Calculated properties

DFT (r2SCAN) gives copper zinc aluminum sulfide (CuZn2AlS4) (I-4, #82) (temperature: 300) a lattice thermal conductivity in its best direction at 300 K by the Boltzmann equation in r2SCAN of 12.27 W/(m K), a mean lattice thermal conductivity with one isotope of each element at 300 K by the Boltzmann equation in r2SCAN of 12.20 W/(m K), a share of the heat-carrying phonons' scattering that is by four-phonon collisions at 300 K by the Boltzmann equation in r2SCAN of 13.0 %, a free path beyond which half of the heat is carried at 300 K by the Boltzmann equation in r2SCAN of 328.0 nm, a lattice thermal conductivity along a at 300 K by the Boltzmann equation in r2SCAN of 11.95 W/(m K) and a lattice thermal conductivity along b at 300 K by the Boltzmann equation in r2SCAN of 11.95 W/(m K).
DFT (r2SCAN) predicts that ZnGa2GeN4 (I-42m, #121) (temperature: 300, grain: 20) has a lattice thermal conductivity in its best direction at 300 K by the Boltzmann equation in r2SCAN of 91.95 W/(m K), a mean lattice thermal conductivity with one isotope of each element at 300 K by the Boltzmann equation in r2SCAN of 98.08 W/(m K), a share of the heat-carrying phonons' scattering that is by four-phonon collisions at 300 K by the Boltzmann equation in r2SCAN of 3.4 %, a free path beyond which half of the heat is carried at 300 K by the Boltzmann equation in r2SCAN of 354.9 nm, a lattice thermal conductivity along a at 300 K by the Boltzmann equation in r2SCAN of 86.93 W/(m K) and a lattice thermal conductivity along b at 300 K by the Boltzmann equation in r2SCAN of 86.93 W/(m K).
DFT (r2SCAN) gives Cu7MgGe8O24 (P2/m, #10) (temperature: 300) (remark: without scattering by spins) a lattice thermal conductivity in its best direction at 300 K by the Boltzmann equation in r2SCAN of 5.08 W/(m K), a mean lattice thermal conductivity with one isotope of each element at 300 K by the Boltzmann equation in r2SCAN of 2.60 W/(m K), a lattice thermal conductivity along a at 300 K by the Boltzmann equation in r2SCAN of 1.59 W/(m K), a lattice thermal conductivity along b at 300 K by the Boltzmann equation in r2SCAN of 5.08 W/(m K) and a lattice thermal conductivity along c at 300 K by the Boltzmann equation in r2SCAN of 1.04 W/(m K).
DFT (r2SCAN) predicts that cadmium zinc antimonide (CdZnSb2) (Pca2_1, #29) has a lattice thermal conductivity in its best direction at 300 K by the Boltzmann equation in r2SCAN of 1.53 W/(m K), a mean lattice thermal conductivity with one isotope of each element at 300 K by the Boltzmann equation in r2SCAN of 1.43 W/(m K), a share of the heat-carrying phonons' scattering that is by four-phonon collisions at 300 K by the Boltzmann equation in r2SCAN of 12.1 %, a free path beyond which half of the heat is carried at 300 K by the Boltzmann equation in r2SCAN of 87.1 nm, a lattice thermal conductivity along a at 300 K by the Boltzmann equation in r2SCAN of 1.53 W/(m K) and a lattice thermal conductivity along b at 300 K by the Boltzmann equation in r2SCAN of 1.46 W/(m K).
In experiments on TiO2 (rutile, P42/mnm), the thermal conductivity is 7.11 W/(m K) (single crystal, in the basal plane, 340 K). DFT (r2SCAN) gives hollandite titania (I4/m, #87) (temperature: 300) a lattice thermal conductivity in its best direction at 300 K by the Boltzmann equation in r2SCAN of 8.94 W/(m K), a mean lattice thermal conductivity with one isotope of each element at 300 K by the Boltzmann equation in r2SCAN of 5.65 W/(m K), a share of the heat-carrying phonons' scattering that is by four-phonon collisions at 300 K by the Boltzmann equation in r2SCAN of 12.5 %, a free path beyond which half of the heat is carried at 300 K by the Boltzmann equation in r2SCAN of 33.1 nm, a lattice thermal conductivity along a at 300 K by the Boltzmann equation in r2SCAN of 3.98 W/(m K) and a lattice thermal conductivity along b at 300 K by the Boltzmann equation in r2SCAN of 3.98 W/(m K).
DFT (r2SCAN) gives barium strontium copper oxide (BaSrCu4O8) (Cmmm, #65) (temperature: 300) a lattice thermal conductivity in its best direction at 300 K by the Boltzmann equation in r2SCAN of 27.02 W/(m K), a mean lattice thermal conductivity with one isotope of each element at 300 K by the Boltzmann equation in r2SCAN of 11.73 W/(m K), a share of the heat-carrying phonons' scattering that is by four-phonon collisions at 300 K by the Boltzmann equation in r2SCAN of 10.4 %, a free path beyond which half of the heat is carried at 300 K by the Boltzmann equation in r2SCAN of 15.7 nm, a lattice thermal conductivity along a at 300 K by the Boltzmann equation in r2SCAN of 27.02 W/(m K) and a lattice thermal conductivity along b at 300 K by the Boltzmann equation in r2SCAN of 4.59 W/(m K).
DFT (r2SCAN) predicts that TaBO4 (I41/amd) (temperature: 300, grain: 20) has a lattice thermal conductivity in its best direction at 300 K by the Boltzmann equation in r2SCAN of 52.03 W/(m K), a mean lattice thermal conductivity with one isotope of each element at 300 K by the Boltzmann equation in r2SCAN of 46.25 W/(m K), a share of the heat-carrying phonons' scattering that is by four-phonon collisions at 300 K by the Boltzmann equation in r2SCAN of 2.3 %, a free path beyond which half of the heat is carried at 300 K by the Boltzmann equation in r2SCAN of 191.5 nm, a lattice thermal conductivity along a at 300 K by the Boltzmann equation in r2SCAN of 43.12 W/(m K) and a lattice thermal conductivity along b at 300 K by the Boltzmann equation in r2SCAN of 43.12 W/(m K).
DFT (r2SCAN) predicts that CdZnTeS (P3m1, #156) (temperature: 300) has a lattice thermal conductivity in its best direction at 300 K by the Boltzmann equation in r2SCAN of 11.38 W/(m K), a mean lattice thermal conductivity with one isotope of each element at 300 K by the Boltzmann equation in r2SCAN of 10.98 W/(m K), a share of the heat-carrying phonons' scattering that is by four-phonon collisions at 300 K by the Boltzmann equation in r2SCAN of 22.8 %, a free path beyond which half of the heat is carried at 300 K by the Boltzmann equation in r2SCAN of 151.0 nm, a lattice thermal conductivity along a at 300 K by the Boltzmann equation in r2SCAN of 11.38 W/(m K) and a lattice thermal conductivity along b at 300 K by the Boltzmann equation in r2SCAN of 11.38 W/(m K).
Measurements on TlInTe2 (I4/mcm) find a thermal conductivity of 0.46 W/(m K) (303 K, lattice part). r²SCAN+rVV10 predicts that tetragonal thallium indium telluride (temperature: 300) has a lattice thermal conductivity in its best direction at 300 K by the Boltzmann equation in r2SCAN of 1.01 W/(m K), a mean lattice thermal conductivity with one isotope of each element at 300 K by the Boltzmann equation in r2SCAN of 0.54 W/(m K), a share of the heat-carrying phonons' scattering that is by four-phonon collisions at 300 K by the Boltzmann equation in r2SCAN of 29.3 %, a free path beyond which half of the heat is carried at 300 K by the Boltzmann equation in r2SCAN of 3.8 nm, a lattice thermal conductivity along a at 300 K by the Boltzmann equation in r2SCAN of 0.31 W/(m K) and a lattice thermal conductivity along b at 300 K by the Boltzmann equation in r2SCAN of 0.31 W/(m K).
r²SCAN+rVV10 gives zinc gallium tin phosphide (ZnGa2SnP4) (I-4, #82) (temperature: 300) a lattice thermal conductivity in its best direction at 300 K by the Boltzmann equation in r2SCAN of 49.55 W/(m K), a mean lattice thermal conductivity with one isotope of each element at 300 K by the Boltzmann equation in r2SCAN of 55.73 W/(m K), a share of the heat-carrying phonons' scattering that is by four-phonon collisions at 300 K by the Boltzmann equation in r2SCAN of 12.2 %, a free path beyond which half of the heat is carried at 300 K by the Boltzmann equation in r2SCAN of 513.0 nm, a lattice thermal conductivity along a at 300 K by the Boltzmann equation in r2SCAN of 49.55 W/(m K) and a lattice thermal conductivity along b at 300 K by the Boltzmann equation in r2SCAN of 49.55 W/(m K).
r²SCAN+rVV10 gives Nb2SiTe4 (P-1, #2) (temperature: 300) a lattice thermal conductivity in its best direction at 300 K by the Boltzmann equation in r2SCAN of 19.10 W/(m K), a mean lattice thermal conductivity with one isotope of each element at 300 K by the Boltzmann equation in r2SCAN of 13.08 W/(m K), a share of the heat-carrying phonons' scattering that is by four-phonon collisions at 300 K by the Boltzmann equation in r2SCAN of 2.5 %, a free path beyond which half of the heat is carried at 300 K by the Boltzmann equation in r2SCAN of 129.2 nm, a lattice thermal conductivity along a at 300 K by the Boltzmann equation in r2SCAN of 3.12 W/(m K) and a lattice thermal conductivity along b at 300 K by the Boltzmann equation in r2SCAN of 17.43 W/(m K).
DFT (r2SCAN) predicts that RhSbTe (P2_13, #198) (temperature: 300) has a lattice thermal conductivity in its best direction at 300 K by the Boltzmann equation in r2SCAN of 16.40 W/(m K), a mean lattice thermal conductivity with one isotope of each element at 300 K by the Boltzmann equation in r2SCAN of 17.28 W/(m K), a share of the heat-carrying phonons' scattering that is by four-phonon collisions at 300 K by the Boltzmann equation in r2SCAN of 5.7 %, a free path beyond which half of the heat is carried at 300 K by the Boltzmann equation in r2SCAN of 74.2 nm, a lattice thermal conductivity along a at 300 K by the Boltzmann equation in r2SCAN of 16.40 W/(m K) and a lattice thermal conductivity along b at 300 K by the Boltzmann equation in r2SCAN of 16.40 W/(m K).
DFT (r2SCAN) gives ScIn(BO3)2 (R-3) a lattice thermal conductivity in its best direction at 300 K by the Boltzmann equation in r2SCAN of 14.70 W/(m K).
DFT (r2SCAN) gives tantalum niobium oxide (Ta5Nb3O12) (P1, #1) a lattice thermal conductivity in its best direction at 300 K by the Boltzmann equation in r2SCAN of 14.24 W/(m K) and a share of the lattice thermal conductivity in r2SCAN at 300 K that is left in grains of 50 nm of 31 %.
r²SCAN+rVV10 gives bismuth copper oxide (BiCuO2) (P2_1/m, #11) a lattice thermal conductivity in its best direction at 300 K by the Boltzmann equation in r2SCAN of 6.86 W/(m K).
DFT (r2SCAN) gives NaErF4 (sodium erbium tetrafluoride) (P3, #143) (temperature: 300) a lattice thermal conductivity in its best direction at 300 K by the Boltzmann equation in r2SCAN of 2.61 W/(m K), a mean lattice thermal conductivity with one isotope of each element at 300 K by the Boltzmann equation in r2SCAN of 2.20 W/(m K), a share of the heat-carrying phonons' scattering that is by four-phonon collisions at 300 K by the Boltzmann equation in r2SCAN of 6.0 %, a free path beyond which half of the heat is carried at 300 K by the Boltzmann equation in r2SCAN of 23.9 nm, a lattice thermal conductivity along a at 300 K by the Boltzmann equation in r2SCAN of 2.00 W/(m K) and a lattice thermal conductivity along b at 300 K by the Boltzmann equation in r2SCAN of 2.00 W/(m K).
DFT (r2SCAN) predicts that NaHgCdInTe4 (I-4, #82) (temperature: 300) has a lattice thermal conductivity in its best direction at 300 K by the Boltzmann equation in r2SCAN of 0.66 W/(m K), a mean lattice thermal conductivity with one isotope of each element at 300 K by the Boltzmann equation in r2SCAN of 0.62 W/(m K), a share of the heat-carrying phonons' scattering that is by four-phonon collisions at 300 K by the Boltzmann equation in r2SCAN of 29.6 %, a free path beyond which half of the heat is carried at 300 K by the Boltzmann equation in r2SCAN of 17.1 nm, a lattice thermal conductivity along a at 300 K by the Boltzmann equation in r2SCAN of 0.66 W/(m K) and a lattice thermal conductivity along b at 300 K by the Boltzmann equation in r2SCAN of 0.66 W/(m K).
r²SCAN+rVV10 gives PbGe2Te3 (P3m1, #156) (temperature: 300) a lattice thermal conductivity in its best direction at 300 K by the Boltzmann equation in r2SCAN of 1.25 W/(m K), a mean lattice thermal conductivity with one isotope of each element at 300 K by the Boltzmann equation in r2SCAN of 1.09 W/(m K), a share of the heat-carrying phonons' scattering that is by four-phonon collisions at 300 K by the Boltzmann equation in r2SCAN of 14.0 %, a free path beyond which half of the heat is carried at 300 K by the Boltzmann equation in r2SCAN of 6.4 nm, a lattice thermal conductivity along a at 300 K by the Boltzmann equation in r2SCAN of 1.25 W/(m K) and a lattice thermal conductivity along b at 300 K by the Boltzmann equation in r2SCAN of 1.25 W/(m K).
DFT (r2SCAN) predicts that Cd4Se3S (P-43m) (temperature: 300) has a lattice thermal conductivity in its best direction at 300 K by the Boltzmann equation in r2SCAN of 7.21 W/(m K), a mean lattice thermal conductivity with one isotope of each element at 300 K by the Boltzmann equation in r2SCAN of 7.32 W/(m K), a share of the heat-carrying phonons' scattering that is by four-phonon collisions in r2SCAN at 300 K of 41 %, a free path beyond which half of the heat is carried at 300 K by the Boltzmann equation in r2SCAN of 199.7 nm, a lattice thermal conductivity along a at 300 K by the Boltzmann equation in r2SCAN of 7.21 W/(m K) and a lattice thermal conductivity along b at 300 K by the Boltzmann equation in r2SCAN of 7.21 W/(m K).
DFT (r2SCAN) predicts that CsAlSeS (P2_1/c, #14) (temperature: 300) has a lattice thermal conductivity in its best direction at 300 K by the Boltzmann equation in r2SCAN of 2.10 W/(m K), a mean lattice thermal conductivity with one isotope of each element at 300 K by the Boltzmann equation in r2SCAN of 0.98 W/(m K), a share of the heat-carrying phonons' scattering that is by four-phonon collisions at 300 K by the Boltzmann equation in r2SCAN of 21.0 %, a free path beyond which half of the heat is carried at 300 K by the Boltzmann equation in r2SCAN of 5.2 nm, a lattice thermal conductivity along a at 300 K by the Boltzmann equation in r2SCAN of 0.65 W/(m K) and a lattice thermal conductivity along b at 300 K by the Boltzmann equation in r2SCAN of 0.34 W/(m K).
DFT (r2SCAN) predicts that ZnAl4ON4 (R3m, #160) (temperature: 300, grain: 20) has a lattice thermal conductivity in its best direction at 300 K by the Boltzmann equation in r2SCAN of 74.68 W/(m K), a mean lattice thermal conductivity with one isotope of each element at 300 K by the Boltzmann equation in r2SCAN of 59.70 W/(m K), a share of the heat-carrying phonons' scattering that is by four-phonon collisions at 300 K by the Boltzmann equation in r2SCAN of 4.0 %, a free path beyond which half of the heat is carried at 300 K by the Boltzmann equation in r2SCAN of 59.8 nm, a lattice thermal conductivity along a at 300 K by the Boltzmann equation in r2SCAN of 74.68 W/(m K) and a lattice thermal conductivity along b at 300 K by the Boltzmann equation in r2SCAN of 74.68 W/(m K).
DFT (r2SCAN) predicts that sulvanite-type copper tantalum selenide (temperature: 300) has a lattice thermal conductivity in its best direction at 300 K by the Boltzmann equation in r2SCAN of 5.66 W/(m K), a mean lattice thermal conductivity with one isotope of each element at 300 K by the Boltzmann equation in r2SCAN of 5.70 W/(m K), a share of the heat-carrying phonons' scattering that is by four-phonon collisions at 300 K by the Boltzmann equation in r2SCAN of 10.3 %, a free path beyond which half of the heat is carried at 300 K by the Boltzmann equation in r2SCAN of 151.0 nm, a lattice thermal conductivity along a at 300 K by the Boltzmann equation in r2SCAN of 5.66 W/(m K) and a lattice thermal conductivity along b at 300 K by the Boltzmann equation in r2SCAN of 5.66 W/(m K).
DFT (r2SCAN) gives verbeekite (palladium diselenide) a lattice thermal conductivity in its best direction at 300 K by the Boltzmann equation in r2SCAN of 11.47 W/(m K) and a share of the lattice thermal conductivity in r2SCAN at 300 K that is left in grains of 50 nm of 51 %.
DFT (r2SCAN) gives Be2GeSiN4 (I-4, #82) (temperature: 300) a lattice thermal conductivity in its best direction at 300 K by the Boltzmann equation in r2SCAN of 110.43 W/(m K), a mean lattice thermal conductivity with one isotope of each element at 300 K by the Boltzmann equation in r2SCAN of 112.30 W/(m K), a share of the heat-carrying phonons' scattering that is by four-phonon collisions at 300 K by the Boltzmann equation in r2SCAN of 1.3 %, a free path beyond which half of the heat is carried at 300 K by the Boltzmann equation in r2SCAN of 249.5 nm, a lattice thermal conductivity along a at 300 K by the Boltzmann equation in r2SCAN of 89.50 W/(m K) and a lattice thermal conductivity along b at 300 K by the Boltzmann equation in r2SCAN of 89.50 W/(m K).